MoO₂Cl₂* → MoOCl₂* + O* on Mo(111)
functional: harmonic transition-state theory on r²SCAN+rVV10//rev-vdW-DF2
remark: the same calculation in rev-vdW-DF2 missed its lab check on barriers; it probably has a faster way to split
log10(k_f/s⁻¹) at 200 °C: 6.5
log10(k_f/s⁻¹) at 300 °C: 7.6
log10(k_f/s⁻¹) at 400 °C: 8.5
log10 k_b (s⁻¹ per site, unit coverages) at 300 °C: 5.7
log10 γ at 300 °C, γ = reaction probability per gas-surface collision: 0.0